DFT results

| Crystal | Symmetry | System | Theory | Result |
|---|---|---|---|---|
| MgCdSSe | Cm | (010) surface, 10.4 Å film | LDA | calculated smallest direct gap 1.951 eV |
| intermetallic CoNi4Cu5(100) slab | C2/m, no. 12 | 18.6 Å thick film | WC | N(E) within ~0.2 eV of EF 1.030 states/eV per atom; spin polarisation near the Fermi level -65.13 %; maximum local spin moment 1.724 μB |
| intermetallic YNiZn11 | P-1, no. 2 | neutral Ni_{Zn} defect (next to 1 Ni, 2 Y and 9 Zn), 26 atoms per supercell | r2SCAN | average nearest-neighbor outward relaxation at the defect site -0.059 Å; greatest distance moved by any host atom 0.126 Å |
| intermetallic NbRu5(100) slab | Cmmm, no. 65 | 5.7 Å thick film | r2SCAN | N(E) within ~0.2 eV of EF 1.526 states/eV per atom |